Relaxed structures from a DFT study of the gas-phase protolysis Nb(OH)Cl4 + H2O → Nb(OH)2Cl3 + HCl

They can include metastable forms and fragments. Learned potentials proposed many of the starting structures.

A free molecule (4 Cl, 1 H, 1 Nb and 1 O atoms, singlet), relaxed in ωB97X-D3(BJ):
7
pbc="F F F"
Nb 0.292 0.033 -0.152
Cl 0.404 -0.683 -2.298
Cl 1.59 1.76 0.53
Cl -1.396 1.538 -0.744
Cl 1.866 -1.503 0.517
O -0.925 -0.733 1.021
H -1.831 -0.412 1.126

The reactants' complex (4 Cl, 3 H, 1 Nb and 2 O atoms, singlet), relaxed in ωB97X-D3(BJ):
10
pbc="F F F"
Nb 0.19 0.232 -0.406
Cl -1.766 1.461 -0.092
Cl 1.429 2.053 0.255
Cl -1.152 -1.698 -0.619
Cl 1.963 -1.172 0.163
O 0.417 0.378 -2.205
H 0.21 -0.011 -3.061
O -0.223 -0.136 1.833
H 0.104 -1.005 2.11
H -1.172 -0.101 2.022
